| Compound | Space group | System | Functional | Remark | Result |
|---|---|---|---|---|---|
| ZnAs2Cl2 | R-3m | - | rev-vdW-DF2 | - | density 4.00 g/cm³; energy above competing phases 41 meV/atom |
| HfTaN2 | P63/mmc | - | r2SCAN | - | formation energy -1.48 eV/atom |
| Sc4Sb3Se | Cmmm | - | r2SCAN | - | density 5.35 g/cm³; energy above competing phases 15 meV/atom; cohesive energy 4.58 eV/atom; states at Fermi level 0.29 per eV per atom |
| HoCo2B2 | I4/mmm | - | r2SCAN | - | formation energy -0.55 eV/atom |
| AlPS4 | P-42c | - | HSE06 | - | calculated least direct gap 4.12 eV |
| Li6Mg7Ni12Ta2O27 | P-3m1 | - | r2SCAN+U | - | formation energy -2.14 eV/atom |
| AlBiTeO6 | P-31c | temperature: 300 | r2SCAN | - | lattice thermal conductivity in its best direction at 300 K by the Boltzmann equation in r2SCAN 7.25 W/(m K); mean lattice thermal conductivity with one isotope of each element at 300 K by the Boltzmann equation in r2SCAN 6.56 W/(m K); share of the heat-carrying phonons' scattering that is by four-phonon collisions at 300 K by the Boltzmann equation in r2SCAN 7.0 %; free path beyond which half of the heat is carried at 300 K by the Boltzmann equation in r2SCAN 21.1 nm; lattice thermal conductivity along a at 300 K by the Boltzmann equation in r2SCAN 7.25 W/(m K); lattice thermal conductivity along b at 300 K by the Boltzmann equation in r2SCAN 7.25 W/(m K) |
| TaDyON2 | Pna21 | - | r2SCAN | 4f moments left out | magnetic moment 0.00 μB/atom |
| TlRbCsAsTe3 | P213 | - | HSE06 | - | calculated band gap 1.84 eV |
| Hf4Ga4N4S3 | P-3m1 | - | r2SCAN+rVV10, from the optical spectrum | - | plasma energy of the free electrons 3.72 eV |
| SrPt4P6 | C2/c | (101) surface | r2SCAN | may be polar | surface energy 1.49 J/m2 |
| Au4Pt | I4/mmm | - | G₀W₀@r2SCAN | - | lifetime of electrons at 2 eV by G0W0 11.4 fs; inelastic mean free path of electrons at 2 eV by G0W0 16.0 nm; inelastic mean free path of electrons at 5 eV by G0W0 3.7 nm; lifetime of holes at 2 eV by G0W0 6.2 fs; inelastic mean free path of holes at 2 eV by G0W0 2.2 nm |
| Li4MgZn12Al12 | I-43m | - | r2SCAN | - | ratio of the second-greatest to the greatest of the three principal plasma energies 1; share of sunlight that a flat surface absorbs 24 %; transmittance of daylight through a film 10 nm thick 7 %; plasmonic quality −ε1/ε2 at 250 nm 3.19; reflectance at 250 nm 83 %; contrast of the reflectance between polarisations at 250 nm 0 points |
| Bi2Ba4O | I4mm | - | derived from AMSET without the carriers' screening of phonons (r2SCAN's bands fitted to HSE06's, with spin-orbit coupling), and from the phonons' Boltzmann equation (r2SCAN+rVV10) | - | peak figure of merit with electrons at 600 K for the lattice scaled from 300 K 0.21 |
| SnGa2LiSb | R3m | - | r2SCAN+rVV10 | - | bulk modulus 50 GPa |
| (1 1 2)-oriented Al2Ga2Ba surface | I4/mmm | - | r2SCAN | - | surface energy 0.74 J/m2 |